First-principles data

[r²SCAN with HSE06 band edges] K2LiGaF6 [No. 225], Li-site Ni (remark: further charges may be stable): zero phonon line (hole capture at charge 0) = 6.88 eV, relaxation energy (hole capture at charge 0) = 1.62 eV, mean phonon energy (hole capture at charge 0) = 57 meV, lower bound on the Huang Rhys factor (hole capture at charge 0) = 28.1, classical barrier to nonradiative capture (hole capture at charge 0) = 4.29 eV, emission peak if radiative (hole capture at charge 0) = 5.26 eV
[r²SCAN] UPS [No. 129], (001)-oriented surface, S-terminated, with U beneath: outer atoms move out from slab middle (S) = 0.06 Å
[r²SCAN] Nb4O5 [No. 137]: energy above hull = 14 meV/atom, cohesive energy = 6.85 eV/atom, density = 7.02 g/cm³
[r²SCAN with HSE06 band edges] MgGa2SiN4 [No. 121], interstitial H, Δμ at the growth limit of lowest defect ΔHf: formation energy with Fermi level at valence band top (charge +1) = -0.43 eV, formation energy with Fermi level at valence band top (charge -1) = 5.87 eV
[DD-RSH-CAM] KSnO(PO4) [Pna21], interstitial H: transition level above valence band (+1/-1) = 6.16 eV, transition level below conduction band (+1/-1) = 1.63 eV
[r²SCAN with HSE06 band edges] LiVO2(TeO3) [No. 19], vacancy on the O sublattice, 4a site at (0.18, 0.68, 0.08) (remark: further charges may be stable): unpaired electrons (charge +2) = 0.00, unpaired electrons (charge +1) = 1, unpaired electrons (charge 0) = 0.00
[r²SCAN] Pd5GaP [No. 123], (100)-oriented surface, terminated by half a plane of Pd2Ga, with Pd3P beneath: outer atoms move out from slab middle (Pd) = -0.13 Å, outer atoms move out from slab middle (Ga) = -0.26 Å
[r²SCAN+rVV10] BaZn [No. 166]: nearest neighbours (Zn–Zn) = 2.68 Å, nearest neighbours (Ba–Zn) = 3.41 Å
[HSE06] In2Se2S [No. 109], (101)-oriented surface, terminated by half a plane of In, with 3 Se beneath, from the bulk band edges: electron affinity = 3.36 eV
[HSE06] Ag2HgSnSe3S [No. 8], (110)-oriented surface, terminated by half a plane of Hg, with Se beneath, from the bulk band edges: ionization potential = 5.68 eV
[HSE06] hexagonal GaN, complex of a vacancy on the N sublattice and interstitial H (remark: the atom fills the vacancy): binding energy (positive if they attract) (v_N(+1) + H_i(+1) → v_N–H_i(+2)) = 0.80 eV
[r²SCAN+rVV10] AuSb2F12 [No. 2], (100)-oriented surface, F-terminated, with 2 F beneath: moment within spheres of topmost atoms (Au) = 0.61 μB
[DD-RSH-CAM] orthorhombic LaLuO3, interstitial H (remark: further charges may be stable): transition level above valence band (+1/-1) = 4.57 eV, transition level below conduction band (+1/-1) = 3.02 eV
[HSE06] Ti3SnO8 [No. 71], (010)-oriented surface, terminated by 2 O, with Ti3SnO4 beneath, from the bulk band edges: electron affinity = 5.21 eV
[HSE06 on a learned potential's paths] Al2Ge2O7 [No. 15], Al(i) diffusion, ion charge: 3, path: the easiest: migration barrier = 0.92 eV
[r²SCAN with HSE06 band edges] Ca3WO6 [No. 148], Ca-site Sm, Δμ at the growth limit of lowest defect ΔHf (remark: further charges may be stable): formation energy with Fermi level at valence band top (charge +1) = -3.41 eV, formation energy with Fermi level at valence band top (charge 0) = 0.35 eV
[HSE06] MnF3 [C2/c], (10-1) surface, ending in F over MnF, from the bulk band edges: electron affinity = 6.74 eV
[HSE06] TaMoS4 [Cm]: theoretical layer band gap = 0.69 eV
[r²SCAN] Ti3Mn3SiAs2 [No. 189], (11-21)-oriented surface, terminated by 2 As, with 2 Ti beneath and, on the other side, MnSi-terminated, with Ti beneath: mean surface energy = 1.48 J/m², mean tensile surface stress averaged over directions = 1.0 N/m
[HSE06] BaAl4O7 [No. 31], O-site C, 4b site (0.22, 0.86, 0.33): transition level above valence band (+4/+3) = 2.16 eV, transition level below conduction band (+4/+3) = 3.90 eV, transition level above valence band (-1/-2) = 4.32 eV, transition level below conduction band (-1/-2) = 1.73 eV
[r²SCAN] LaPdSiN [P4/nmm], (100) surface, ending in LaPdSiN over LaPdSiN: surface energy = 1.33 J/m2
[r²SCAN+rVV10 with HSE06 band edges] CdZn4Te4S [Imm2], S vacancy, in the growth that favours it most: formation energy with Fermi level at valence band top (charge +2) = 0.45 eV, formation energy with Fermi level at valence band top (charge +1) = 1.37 eV, formation energy with Fermi level at valence band top (charge 0) = 1.26 eV, formation energy with Fermi level at valence band top (charge -1) = 2.84 eV, formation energy with Fermi level at valence band top (charge -2) = 4.47 eV
[HSE06 on a learned potential's paths] Na2Ho2B2TeO10 [No. 14], Na(i) diffusion, ion charge: 1, path: the easiest: migration barrier = 0.15 eV
[r²SCAN+rVV10] K3GaTe3 [No. 14], (100)-oriented surface, KTe-terminated, with K beneath, from the bulk band edges: ionization potential = 4.18 eV